Calculated properties

## CdTe (F-43m) at a substitutional Cl doping level of 4.5×10²⁰ cm⁻³ (Te-site dopant fraction x = 3.12%), periodically repeated neutral impurity, at the pure host's r2SCAN+rVV10 lattice constants, SOC not included
TASK on r2SCAN geometries results
remark: not checked against measurements; the sampled k-points may miss some valleys
Fermi level above the conduction band edge (undoped host with as many electrons in jellium): 0.888 eV

## an extra Ir atom in amorphous CaMgSi2O6, charge 0, mean over cells
r2SCAN+rVV10 on r2SCAN geometries results
remark: not checked against measurements; a learned potential made the glass
barrier to migrate 10 Å from its lowest site: 2.60 eV

## InAlP2 (P-4m2), Bi on In's site
DFT-HSE06 results
emission width at 300 K (electron capture at charge +1): 0.27 eV

## a-In-Ga-O (cation ratio In:Ga = 2:1), O atom (bonded to 2 In and 1 Ga; 3.16 Å from the defect) at an O vacancy holding two H (charge +2; as one H on metal and a hydroxyl; the missing O was bonded to 2 In and 2 Ga; nearest metals Ga at 1.9 Å, In at 2.2 Å, In at 2.3 Å, Ga at 3.3 Å and Ga at 3.5 Å)
DFT-r2SCAN results
remark: not checked against measurements; a learned potential made the glass; without the cell's charged background, about 0.2 eV higher per unit of positive charge; with the core hole its sign may differ
initial-state O 1s binding-energy shift (relative to its element's mean in the defect-free film): 0.04 eV
initial-state O 1s binding-energy shift (relative to the same atom without the defect): 0.05 eV

## elementary step (CH3)3CNH2(ad) → (CH3)3CNH(ad) + H(ad) on acac-modified Mo(110) (ligand density 2.3 nm⁻²), 1.75 nm² cell, acac: acetylacetonate
optB88-vdW//rev-vdW-DF2 results
remark: the same calculation in rev-vdW-DF2 missed its lab check on clean surfaces' barriers; the layer has a lower arrangement that the search missed; the barrier may be too high, as the path starts above the reactants' lowest state; any barrier to entering the layer is left out
energy of the transition state relative to the gas-phase reactant: 0.19 eV

## isolated Sn(ads) at step B (triangular microfacet) of Au(111)
r2SCAN+rVV10 results
remark: this method missed its lab check on metal adatoms
adsorption energy at the step's foot, from the free atom (negative if bound): -4.410 eV

## perovskite SrZrO3 supercell of 8 formula units with 1 Zr replaced by Mg and another 2 by Nb, most stable configuration found, fully relaxed (zero stress), space group P-1, a ≤ b ≤ c in pseudocubic setting, single domain, clamped, 0 K
DFT (LDA) results
remark: not checked against measurements
permittivity between fields of ±1 MV/cm (along a): 41.0
polarization induced by 1 MV/cm (along a): 3.54 μC/cm²
energy density stored at 1 MV/cm (along a): 1.77 J/cm³

## O at the Σ19 (116)[1-10] symmetric tilt grain boundary in bcc W, one solute atom per 0.62 nm²
DFT-r2SCAN results
remark: not checked against measurements; the host has moments that may be an artifact
free-surface segregation energy from an interstitial site in bulk W (negative if bound) (solute at its most stable site on either fracture surface): -5.29 eV

## adsorbed CH2CHC → adsorbed CHCHC + adsorbed H on θ-CuAl2(101) with Al/Cu termination
r2SCAN+rVV10//rev-vdW-DF2 results
remark: not checked against measurements
reaction energy (each species adsorbed separately): 0.06 eV

## polar orthorhombic (Pca21) ZrO2 with C on 1.56% of the anion sites and compensating vacancies on 1.56% of the O sites, zero stress, Zr32CO62 supercell, single domain, axis 1 ∥ long axis, axis 3 ∥ P (fluorite reference)
DFT-HSE06 results
remark: not checked against measurements
piezoelectric constant d33: -0.7 pm/V
piezoelectric constant d31: -3.5 pm/V
piezoelectric constant d32: -2.2 pm/V
piezoelectric constant d15: -2.6 pm/V
piezoelectric constant d24: 9.7 pm/V
piezoelectric constant d33,f of a clamped film (along c): -2.27 pm/V

## a-In-Ga-O (cation ratio In:Ga = 1:2), O atom (bonded to 2 In and 2 Ga; to 2 In and 1 Ga without the defect; 2.79 Å from the defect) at an O vacancy holding one H (charge -1; as H on metal; the missing O was bonded to 1 In and 2 Ga; nearest metals Ga at 1.7 Å, Ga at 1.9 Å, In at 2.2 Å, In at 3.2 Å and Ga at 3.5 Å)
LAK on r2SCAN geometries results
remark: such values missed their lab check; a learned potential made the glass; the structure isn't a minimum in HSE06; metals trap two of the electrons, and in HSE06 such forms are almost never as stable as charge +1
quadrupole coupling C_Q of ¹⁷O: 2.68 MHz

## reaction Ni(CH2CHCH2)(Cp)* → Ni(CH2CHCH2)* + (Cp)* on Ni/Si-terminated NiSi(111) precovered with 2.6 H per nm², in-plane cell area 1.16 nm²
harmonic transition-state theory on optB88-vdW//rev-vdW-DF2 results
remark: the same calculation in rev-vdW-DF2 missed its lab check on clean surfaces' barriers; the barrier may be too high, as the path starts above the reactants' lowest state; the layer rearranges into a higher form than its reference, and a lower one may exist; DFT didn't follow the whole path; may be too fast, as any rise to the separated fragments isn't counted
log10 of the reaction probability per collision from the gas (300 °C, if the layer doesn't block it): 0.0

## Si(111):Cl, reaction SiH4(g) + Cl* → SiH3* + HCl(g) (exchange with a surface group; the two bonds swap partners) at a surface Si atom, in-plane supercell area of 1.15 nm²
transition-state theory on HSE06-D3(BJ)//r2SCAN+rVV10 with a CCSD(T) cluster correction results
remark: not checked against measurements; a lower path may exist
log10 of the rate of crossing the barrier in s⁻¹ (from the gas at 1 Torr, per free site, 400 °C): -29.4
log10 of the rate of crossing the barrier in s⁻¹ (from the gas at 1 Torr, per free site, 600 °C): -21.8
log10 of the rate of crossing the barrier in s⁻¹ (from the gas at 1 Torr, per free site, 800 °C): -17.1
log10 of the rate of crossing the barrier in s⁻¹ (from the gas at 1 Torr, per free site, 1000 °C): -13.8

## Al8As7Sb (No. 216), Cd incorporated on the Al sublattice (Cd_Al), ordered alloy, 16e site, first shell of 3 As and 1 Sb atoms, mean neighbour distance 2.49 Å
DFT-HSE06 results
remark: not checked against measurements
zero phonon line (electron capture at charge 0): 0.92 eV
relaxation energy (electron capture at charge 0): 0.19 eV
mean phonon energy (electron capture at charge 0): 35 meV
lower bound on the Huang Rhys factor (electron capture at charge 0): 5.5
classical barrier to nonradiative capture (electron capture at charge 0): 0.70 eV
emission peak if radiative (electron capture at charge 0): 0.73 eV

## pristine AlN(10-10), N atom (in C9H24HfN3; bonded to 2 C and Hf, and to Al of the surface; one of 2 alike) of reacted Hf(NEtMe)4 (split into C9H24HfN3 (on Al and N) and C3H8N (on Al)), surface coverage 0.59 nm⁻²
r2SCAN ΔSCF on r2SCAN+rVV10 geometries results
remark: its lab check passed, but had no case like this; other products may be lower
core-level N 1s binding energy (from the vacuum level of the adsorbate-free surface, calibrated to one measured line): 403.54 eV
core-level N 1s binding-energy shift (relative to the substrate's own line): 2.43 eV
initial-state part of the N 1s shift (relative to the substrate's own line): 2.02 eV
final-state (screening) part of the N 1s shift (relative to the substrate's own line): 0.41 eV

## regular Si atom (as a self-trapping site) near the interface of amorphous HfO2 on amorphous SiO2, 2.9 Å into the amorphous SiO2 from interface 1, at a site bonded to 4 O, Fermi level at the VBM of amorphous HfO2
DFT-r2SCAN results
remark: one site in one model; a nearby site is lower; not converged with the cell's size; not checked against measurements
formation energy from the neutral site as built (charge -2): 10.36 eV